Relaxed structures from a DFT study of Bi on As's site at the As core of the 30° Shockley partial in GaAs (F-43m)

They can include metastable forms and reference structures, such as a clean host or a free molecule. Learned potentials proposed many of the starting structures, and made any amorphous part.

The defect in the dipole's cell (As287BiGa288, charge -2), relaxed in r2SCAN:
576
Lattice="21.4436 -19.6645 0.9696 20.3312 19.6645 -0.8532 0 0 16.0337" pbc="T T T"
As 12.493 9.405 -0.364
Ga 28.732 10.243 -0.283
As 17.2 6.134 -0.188
As 24.155 6.126 -0.152
Ga 19.517 6.943 -0.152
Ga 26.461 6.945 -0.203
As 19.492 9.397 -0.164
As 26.433 9.395 -0.206
Ga 14.827 10.214 -0.235
Ga 21.808 10.212 -0.155
As 14.852 12.675 -0.206
Ga 17.262 3.678 -0.123
Ga 24.22 3.675 -0.099
As 21.811 12.666 -0.119
Ga 17.184 13.485 -0.129
Ga 24.124 13.488 -0.145
As 24.159 15.941 -0.075
Ga 22.04 0.401 0.045
As 17.242 15.94 -0.042
Ga 19.572 16.774 -0.01
As 12.921 -0.426 0.127
Ga 15.184 0.404 0.054
Ga 26.859 -2.857 0.236
Ga 12.967 -2.892 0.254
As 31.641 -3.585 0.393
Ga 10.734 -6.24 0.473
Ga 31.622 -6.068 0.492
As 10.725 -3.824 0.491
As 8.401 -6.99 0.601
Ga 6.139 -2.889 0.73
Ga 33.997 -2.808 0.862
As 6.197 -0.424 0.918
Ga 3.942 0.418 0.966
As 41.179 -0.427 1.122
Ga 38.905 0.412 1.172
As 4.225 2.875 1.208
As 34.158 -0.366 1.281
Ga 6.594 3.673 1.294
As 6.64 6.14 1.377
Ga 34.489 3.746 1.513
As 34.53 6.186 1.548
Ga 8.988 6.923 1.545
Ga 11.327 10.253 1.613
As 9.449 -0.585 1.69
As 11.417 2.789 1.683
As 32.188 2.996 1.677
As 13.686 6.122 1.715
Ga 29.91 7.006 1.674
As 29.894 9.444 1.699
Ga 13.728 3.657 1.788
As 27.624 6.14 1.793
Ga 16.012 6.941 1.8
As 16 9.4 1.782
As 22.966 9.394 1.845
Ga 18.326 10.213 1.838
Ga 25.276 10.214 1.807
As 25.272 12.662 1.841
As 18.438 2.858 1.905
As 25.383 2.859 1.91
Ga 20.746 3.673 1.917
Ga 27.679 3.684 1.851
As 20.684 6.126 1.86
Ga 22.995 6.942 1.853
As 18.341 12.669 1.876
Ga 20.663 13.489 1.896
As 30.042 -0.408 1.953
Ga 25.52 0.406 2.01
As 20.714 15.944 1.979
Ga 23.036 16.779 1.959
As 16.294 -0.415 2.097
As 23.223 -0.418 2.051
Ga 11.617 0.341 2.07
Ga 18.582 0.407 2.058
As 18.72 -16.789 2.213
Ga 21.034 -15.958 2.183
As 21.046 -3.686 2.192
Ga 16.399 -2.868 2.207
Ga 23.355 -2.87 2.192
As 21.105 -13.502 2.255
Ga 16.5 -12.668 2.316
Ga 23.426 -12.683 2.269
As 16.505 -10.219 2.34
As 23.45 -10.226 2.291
Ga 18.813 -9.405 2.294
Ga 25.776 -9.413 2.335
As 18.792 -6.953 2.277
As 25.768 -6.956 2.306
Ga 14.154 -6.141 2.342
Ga 21.102 -6.138 2.258
As 14.105 -3.69 2.283
As 28.052 -3.679 2.282
Ga 30.371 -2.821 2.319
Ga 28.094 -6.135 2.376
Ga 32.167 0.656 2.377
As 30.45 -10.26 2.477
Ga 11.879 -9.426 2.464
As 11.862 -6.988 2.489
As 32.791 -6.933 2.533
Ga 9.539 -2.867 2.453
Ga 7.246 -6.178 2.625
As 7.262 -3.745 2.692
Ga 35.133 -6.15 2.757
As 35.186 -3.693 2.845
Ga 37.543 -2.893 2.943
Ga 7.581 0.374 2.888
As 2.825 -0.42 2.972
Ga 0.546 0.417 3.034
As 37.777 -0.44 3.16
Ga 35.498 0.361 3.252
As 7.789 2.828 3.296
As 35.615 2.847 3.463
Ga 10.162 3.595 3.603
As 10.162 6.082 3.585
Ga 33.377 7.008 3.566
As 12.495 9.407 3.645
Ga 31.084 3.855 3.691
As 31.051 6.269 3.683
Ga 12.49 6.93 3.693
Ga 28.74 10.242 3.725
As 14.927 2.85 3.835
As 28.843 2.865 3.842
As 17.19 6.126 3.821
Ga 26.466 6.958 3.803
As 19.492 9.395 3.844
As 26.436 9.407 3.802
Ga 14.826 10.22 3.774
As 14.848 12.684 3.805
As 21.917 2.855 3.932
Ga 17.245 3.669 3.887
Ga 24.218 3.674 3.908
As 24.161 6.129 3.855
Ga 19.51 6.939 3.856
Ga 21.81 10.214 3.853
As 21.821 12.669 3.889
Ga 17.181 13.489 3.883
Ga 24.137 13.495 3.863
As 24.178 15.948 3.937
Ga 22.052 0.403 4.042
Ga 28.915 0.384 3.978
As 17.238 15.944 3.977
Ga 19.571 16.776 4
As 12.774 -0.433 4.123
As 19.757 -0.416 4.066
As 26.634 -0.421 4.054
Ga 15.067 0.401 4.066
As 22.183 -16.784 4.175
Ga 17.575 -15.967 4.236
Ga 24.52 -15.96 4.188
As 17.567 -3.686 4.215
As 24.535 -3.692 4.218
Ga 19.868 -2.867 4.182
As 17.642 -13.508 4.301
As 24.587 -13.501 4.27
Ga 19.953 -12.686 4.268
Ga 26.923 -12.687 4.338
As 19.97 -10.23 4.292
Ga 22.286 -9.412 4.292
As 15.32 -6.951 4.338
As 22.271 -6.958 4.27
Ga 17.625 -6.136 4.278
Ga 24.589 -6.145 4.294
Ga 12.925 -2.877 4.285
Ga 26.85 -2.865 4.251
As 13.043 -10.219 4.447
As 26.951 -10.223 4.353
Ga 15.346 -9.398 4.351
As 29.298 -6.935 4.406
As 31.655 -3.585 4.399
Ga 29.287 -9.411 4.456
Ga 10.683 -6.122 4.487
Ga 31.627 -6.068 4.499
As 10.633 -3.67 4.492
As 8.393 -6.981 4.613
Ga 6.165 -2.886 4.736
Ga 34.034 -2.847 4.855
As 6.346 -0.427 4.864
Ga 32.247 0.652 4.86
Ga 4.06 0.417 4.953
As 41.16 -0.424 5.139
Ga 38.871 0.411 5.209
As 4.244 2.876 5.212
As 34.364 -0.434 5.278
Ga 6.603 3.677 5.285
As 6.644 6.143 5.376
Ga 34.509 3.748 5.481
As 34.539 6.185 5.536
As 32.225 2.976 5.638
Ga 8.988 6.927 5.556
Ga 11.327 10.252 5.622
As 11.386 2.79 5.679
As 13.679 6.113 5.726
Ga 29.906 7.018 5.714
As 29.892 9.454 5.721
Ga 13.708 3.645 5.801
Ga 27.672 3.691 5.828
As 27.621 6.146 5.8
Ga 16.005 6.934 5.809
As 15.999 9.395 5.788
Ga 18.325 10.209 5.845
Ga 25.277 10.215 5.819
As 30.239 -0.351 5.949
As 18.433 2.855 5.911
As 25.379 2.859 5.917
Ga 20.743 3.67 5.924
As 20.682 6.124 5.867
Ga 22.994 6.941 5.858
As 22.966 9.394 5.852
As 18.346 12.665 5.881
As 25.273 12.664 5.856
Ga 20.668 13.489 5.901
Ga 18.568 0.403 6.045
Ga 25.49 0.405 6.041
As 20.723 15.944 5.983
Ga 23.046 16.782 5.965
As 16.272 -0.418 6.073
As 23.206 -0.423 6.064
Ga 11.532 0.344 6.103
As 18.716 -16.789 6.224
Ga 21.036 -15.961 6.192
As 21.043 -3.688 6.196
Ga 16.389 -2.869 6.208
Ga 23.352 -2.873 6.199
As 21.105 -13.504 6.264
Ga 16.506 -12.665 6.316
Ga 23.429 -12.684 6.275
As 16.508 -10.218 6.34
As 23.453 -10.225 6.299
Ga 18.815 -9.405 6.299
Ga 25.779 -9.408 6.345
As 18.793 -6.955 6.279
As 25.776 -6.948 6.314
Ga 14.151 -6.141 6.346
Ga 21.102 -6.14 6.264
As 14.096 -3.694 6.289
As 28.075 -3.66 6.287
Ga 30.399 -2.784 6.318
Ga 28.105 -6.122 6.382
As 30.45 -10.258 6.488
Ga 11.873 -9.407 6.456
As 11.85 -6.964 6.465
As 32.788 -6.934 6.544
Ga 7.247 -6.172 6.643
Ga 9.538 -2.858 6.577
As 7.259 -3.737 6.719
Ga 35.128 -6.15 6.775
As 35.171 -3.69 6.878
As 2.875 -0.416 6.945
Ga 7.483 0.389 6.912
Ga 37.522 -2.881 6.958
Ga 0.587 0.416 7.013
As 37.69 -0.42 7.198
As 9.633 -0.553 7.266
Ga 35.4 0.444 7.332
As 7.753 2.839 7.302
As 35.596 2.901 7.48
Ga 10.135 3.578 7.605
As 10.155 6.07 7.596
Ga 33.379 6.977 7.557
Ga 31.083 3.73 7.675
As 31.071 6.179 7.677
Ga 12.483 6.922 7.702
As 12.492 9.401 7.653
Ga 28.73 10.248 7.737
As 14.932 2.835 7.84
As 28.812 2.885 7.839
As 17.19 6.125 7.829
Ga 26.461 6.948 7.812
As 26.433 9.398 7.812
Ga 14.825 10.21 7.781
As 14.852 12.672 7.81
Ga 28.997 0.442 7.912
As 21.919 2.853 7.938
Ga 17.243 3.668 7.893
Ga 24.221 3.676 7.915
As 24.156 6.128 7.863
Ga 19.51 6.939 7.864
As 19.49 9.394 7.853
Ga 21.807 10.213 7.861
As 21.815 12.668 7.899
Ga 17.183 13.484 7.885
Ga 24.129 13.494 7.875
As 26.699 -0.41 8.031
Ga 22.045 0.401 8.047
As 17.243 15.939 7.971
As 24.166 15.947 7.954
Ga 19.574 16.774 7.999
As 12.843 -0.438 8.13
As 19.757 -0.419 8.054
Ga 15.122 0.382 8.085
As 22.192 -16.785 8.181
Ga 17.576 -15.959 8.247
Ga 24.527 -15.963 8.193
As 17.569 -3.692 8.211
As 24.541 -3.684 8.223
Ga 19.869 -2.871 8.185
As 17.639 -13.501 8.309
As 24.59 -13.503 8.276
Ga 19.951 -12.683 8.275
Ga 26.926 -12.694 8.342
As 19.97 -10.226 8.299
Ga 22.287 -9.409 8.299
As 15.323 -6.966 8.336
As 22.273 -6.954 8.276
Ga 17.625 -6.143 8.28
Ga 24.592 -6.139 8.301
Ga 12.942 -2.885 8.308
Ga 26.86 -2.858 8.251
As 13.044 -10.248 8.425
As 26.951 -10.228 8.361
Ga 15.345 -9.414 8.353
As 29.293 -6.935 8.416
As 31.64 -3.585 8.41
Ga 29.285 -9.41 8.465
Ga 10.717 -6.201 8.517
Ga 31.622 -6.067 8.509
As 10.682 -3.78 8.53
As 8.397 -6.984 8.627
Ga 6.147 -2.876 8.754
Ga 33.997 -2.807 8.877
As 6.252 -0.411 8.895
Ga 3.985 0.419 8.995
As 41.183 -0.426 9.108
Ga 38.907 0.413 9.172
As 4.226 2.877 9.231
As 34.156 -0.365 9.295
Ga 6.589 3.679 9.298
As 6.639 6.143 9.391
Ga 34.488 3.747 9.523
As 34.528 6.186 9.552
Ga 8.985 6.925 9.564
Ga 11.326 10.254 9.629
As 11.382 2.769 9.682
As 32.187 2.996 9.692
As 13.676 6.102 9.733
Ga 29.909 6.996 9.688
As 29.896 9.43 9.71
Ga 13.714 3.63 9.805
As 27.622 6.134 9.807
Ga 16.004 6.929 9.817
As 15.995 9.391 9.798
Ga 25.273 10.206 9.825
As 18.443 2.856 9.913
As 25.382 2.856 9.925
Ga 20.748 3.673 9.929
Ga 27.678 3.68 9.866
As 20.684 6.125 9.874
Ga 22.994 6.939 9.868
As 22.963 9.39 9.861
Ga 18.32 10.207 9.853
As 18.335 12.664 9.891
As 25.265 12.653 9.864
Ga 20.656 13.486 9.911
As 30.04 -0.408 9.97
Ga 18.622 0.406 10.049
Ga 25.52 0.403 10.024
As 20.702 15.941 9.995
Ga 23.019 16.777 9.976
As 16.353 -0.428 10.065
As 23.222 -0.42 10.061
Ga 11.595 0.33 10.12
As 18.721 -16.788 10.227
Ga 21.036 -15.958 10.195
As 21.046 -3.686 10.201
Ga 16.415 -2.88 10.215
Ga 23.355 -2.87 10.205
As 21.105 -13.502 10.269
Ga 16.499 -12.67 10.328
Ga 23.427 -12.683 10.28
As 16.505 -10.221 10.349
As 23.449 -10.226 10.307
Ga 18.813 -9.406 10.306
As 18.792 -6.954 10.286
As 25.767 -6.956 10.323
Ga 21.102 -6.139 10.272
As 14.127 -3.716 10.292
As 28.051 -3.678 10.3
Ga 30.371 -2.82 10.336
Ga 25.775 -9.413 10.352
Ga 14.171 -6.165 10.352
Ga 28.092 -6.135 10.393
Ga 32.166 0.656 10.393
As 30.449 -10.259 10.497
Ga 11.895 -9.482 10.453
As 11.897 -7.061 10.458
As 32.791 -6.933 10.549
Ga 9.551 -3.009 10.588
Ga 7.238 -6.193 10.653
As 7.236 -3.757 10.732
Ga 35.132 -6.15 10.772
As 35.185 -3.692 10.859
Ga 7.368 0.398 10.943
Ga 37.541 -2.891 10.955
As 2.78 -0.42 10.957
Ga 0.512 0.42 11.028
As 9.547 -0.628 11.156
As 37.777 -0.438 11.165
Ga 35.498 0.364 11.263
As 7.762 2.832 11.314
As 35.612 2.853 11.478
Ga 10.162 3.578 11.615
As 10.158 6.069 11.604
Ga 33.382 6.99 11.579
Ga 31.083 3.85 11.707
As 31.051 6.263 11.698
Ga 12.489 6.928 11.706
As 12.492 9.405 11.66
Ga 28.735 10.213 11.739
As 14.952 2.843 11.845
As 17.197 6.129 11.836
Ga 26.463 6.944 11.818
As 26.43 9.389 11.817
Ga 14.825 10.219 11.789
As 14.844 12.683 11.82
As 21.918 2.852 11.946
As 28.841 2.862 11.859
Ga 17.261 3.673 11.896
Ga 24.218 3.67 11.924
As 24.158 6.122 11.871
Ga 19.515 6.94 11.87
As 19.49 9.394 11.86
Ga 21.806 10.21 11.869
As 21.808 12.663 11.905
Ga 17.177 13.488 11.898
Ga 24.121 13.484 11.881
Ga 15.217 0.394 12.047
Ga 28.912 0.382 11.995
As 17.229 15.944 11.992
As 24.15 15.937 11.959
Ga 19.558 16.777 12.015
As 12.97 -0.458 12.072
As 19.772 -0.417 12.075
As 26.629 -0.421 12.072
Ga 22.062 0.401 12.057
As 22.173 -16.784 12.192
Ga 17.573 -15.965 12.25
Ga 24.508 -15.954 12.204
As 17.583 -3.692 12.226
As 24.531 -3.691 12.234
Ga 19.88 -2.869 12.196
As 17.639 -13.506 12.317
As 24.581 -13.496 12.286
Ga 19.95 -12.685 12.283
As 19.966 -10.228 12.309
Ga 22.283 -9.411 12.308
As 22.267 -6.957 12.286
Ga 17.633 -6.142 12.294
Ga 24.586 -6.144 12.311
Ga 12.98 -2.917 12.308
Ga 26.848 -2.865 12.268
Ga 26.919 -12.689 12.353
As 26.949 -10.224 12.37
Ga 15.35 -9.413 12.366
As 15.332 -6.967 12.352
As 29.297 -6.935 12.424
As 31.655 -3.584 12.415
As 13.051 -10.244 12.455
Ga 29.285 -9.411 12.475
Ga 10.746 -6.322 12.482
Ga 31.627 -6.068 12.515
As 10.752 -3.922 12.483
As 8.399 -7.018 12.627
Ga 6.124 -2.885 12.764
Ga 34.035 -2.846 12.871
As 6.133 -0.409 12.904
Ga 32.25 0.651 12.876
Ga 3.89 0.432 12.979
As 41.142 -0.422 13.146
Ga 38.858 0.412 13.22
As 4.212 2.88 13.235
As 34.37 -0.432 13.293
Ga 6.582 3.675 13.304
As 6.635 6.139 13.396
Ga 34.509 3.751 13.503
As 34.536 6.189 13.563
Ga 8.985 6.917 13.574
Ga 11.325 10.25 13.638
As 11.468 2.85 13.697
As 32.225 2.975 13.656
As 13.705 6.153 13.739
Ga 29.905 7.006 13.731
As 29.895 9.438 13.738
Ga 13.774 3.702 13.812
Ga 27.67 3.685 13.846
As 27.618 6.139 13.818
Ga 16.028 6.957 13.825
As 16.006 9.411 13.804
Ga 25.267 10.193 13.833
As 18.442 2.856 13.926
As 25.376 2.856 13.935
Ga 20.748 3.67 13.94
As 20.682 6.122 13.883
Ga 22.992 6.934 13.875
As 22.958 9.383 13.869
Ga 18.331 10.216 13.862
As 25.251 12.636 13.868
As 18.342 12.669 13.897
Ga 20.661 13.488 13.919
Bi 9.574 -0.593 14.015
As 30.239 -0.35 13.965
As 20.704 15.941 14
Ga 23.019 16.778 13.983
As 16.334 -0.421 14.093
As 23.199 -0.422 14.089
Ga 18.612 0.405 14.068
Ga 25.485 0.403 14.062
Ga 11.983 0.468 14.076
As 18.708 -16.788 14.241
Ga 21.027 -15.958 14.209
As 21.043 -3.687 14.218
Ga 16.425 -2.873 14.226
Ga 23.351 -2.872 14.219
As 21.1 -13.501 14.281
Ga 16.505 -12.667 14.337
Ga 23.423 -12.68 14.292
As 23.45 -10.222 14.316
Ga 18.813 -9.405 14.319
As 18.791 -6.954 14.303
As 25.775 -6.948 14.331
Ga 21.1 -6.139 14.284
As 14.141 -3.719 14.305
As 28.073 -3.659 14.304
Ga 30.398 -2.783 14.335
As 16.506 -10.219 14.364
Ga 25.778 -9.408 14.362
Ga 14.17 -6.169 14.365
Ga 28.103 -6.121 14.399
As 30.448 -10.265 14.505
Ga 11.893 -9.47 14.484
As 11.89 -7.047 14.494
Ga 9.579 -3.208 14.5
As 32.787 -6.935 14.561
Ga 7.222 -6.222 14.651
As 7.227 -3.792 14.723
Ga 35.127 -6.15 14.792
As 35.17 -3.69 14.895
Ga 7.265 0.453 14.948
Ga 37.521 -2.88 14.977
As 2.791 -0.421 14.982
Ga 0.528 0.42 15.042
As 37.694 -0.419 15.22
As 7.763 2.853 15.324
Ga 35.403 0.443 15.352
As 35.594 2.901 15.501
Ga 10.181 3.562 15.642
As 10.159 6.06 15.61
Ga 33.379 6.98 15.594
Ga 31.084 3.73 15.695
As 31.071 6.18 15.699
Ga 12.488 6.927 15.718
Ga 28.998 0.442 15.93
As 14.953 2.855 15.859
As 28.812 2.886 15.858
As 21.918 2.854 15.959
As 19.749 -0.417 16.1
As 26.699 -0.409 16.05
As 22.177 -16.783 16.2
Ga 24.511 -15.954 16.217
As 17.572 -3.688 16.245
As 24.541 -3.683 16.242
Ga 19.872 -2.869 16.211
Ga 17.574 -15.959 16.267
As 17.638 -13.501 16.33
As 24.583 -13.497 16.295
Ga 19.95 -12.682 16.295
As 19.969 -10.226 16.319
Ga 22.286 -9.409 16.318
As 22.272 -6.953 16.296
Ga 17.625 -6.14 16.307
Ga 24.592 -6.139 16.319
Ga 26.921 -12.696 16.364
As 26.95 -10.229 16.378
Ga 15.344 -9.413 16.38
As 15.322 -6.964 16.371
As 29.293 -6.936 16.432
As 13.043 -10.244 16.481
Ga 29.284 -9.412 16.481
